Computed values

## Mo_6/SiO2(101) (α-cristobalite, 4.9 Si-CH3 nm⁻²), most stable structure located, not reacted with the substrate
HSE06+D3(BJ)//r2SCAN+rVV10 results
remark: the same calculation in r2SCAN+rVV10 missed its lab check; rests on an intact structure that is metastable against reacting with the surface
−E_form per atom of the adsorbed cluster, relative to isolated adatoms (positive = stable): 2.23 eV
Eb = (E_slab + n E_atom − E_cluster/slab)/n: 2.61 eV
fragmentation energy into adsorbed clusters of 4 and 2 atoms: 4.42 eV

## a 5-atom Ag cluster on Si(111), with one CH3 on each top Si atom, lowest form found, unreacted with the surface
r2SCAN+rVV10 results
remark: this method missed its lab check; the program warned about an electronic state
−E_form per atom of the adsorbed cluster, relative to isolated adatoms (positive = stable): 1.30 eV
adatom detachment energy (one atom, final state an isolated adatom): 1.72 eV
E_f/atom, referenced to the bulk metal: 1.62 eV
Eb = (E_slab + n E_atom − E_cluster/slab)/n: 1.56 eV
fragmentation energy into adsorbed clusters of 3 and 2 atoms: 2.00 eV

## a 5-atom Mg cluster on bare α-Al2O3(0001), lowest form found, unreacted with the surface
DFT-PBEsol results
remark: the same calculation in r2SCAN+rVV10 missed its lab check
−E_form per atom of the adsorbed cluster, relative to isolated adatoms (positive = stable): 0.40 eV
adatom detachment energy (one atom, final state an isolated adatom): 0.71 eV
E_f/atom, referenced to the bulk metal: 0.02 eV
Eb = (E_slab + n E_atom − E_cluster/slab)/n: 1.70 eV
fragmentation energy into adsorbed clusters of 3 and 2 atoms: 0.83 eV

## Mo_3 cluster on the clean Ti-terminated TiN(111) surface, most stable structure located, not reacted with the substrate
RPBE results
remark: the same calculation in r2SCAN+rVV10 missed its lab check; the program warned about an electronic state; the slab's magnetism may be an artefact
−E_form per atom of the adsorbed cluster, relative to isolated adatoms (positive = stable): 0.76 eV
adatom detachment energy (one atom, final state an isolated adatom): 0.81 eV